Computed values

PBEsol run on a 3-atom Nb cluster on Si(111), with one H on each top Si atom, lowest form found, including any reaction with the surface (remark: the same calculation in r2SCAN+rVV10 missed its lab check; it reacts with the surface, and a lower structure may well be missing; the program warned about an electronic state) finished: binding energy per atom against free atoms (positive if bound) = 6.24 eV
PBEsol run on 3-atom Pt cluster on a single sheet of h-BN, lowest form found, unreacted with the surface (remark: the same calculation in r2SCAN+rVV10 missed its lab check; the program warned about an electronic state) finished: binding energy per atom against free atoms (positive if bound) = 3.49 eV
PBEsol run on Pt5 cluster on freestanding monolayer MoS2 with one in 16 top S atoms missing, lowest form found, unreacted with the surface (remark: the same calculation in r2SCAN+rVV10 missed its lab check; the program warned about an electronic state) finished: binding energy per atom against free atoms (positive if bound) = 5.00 eV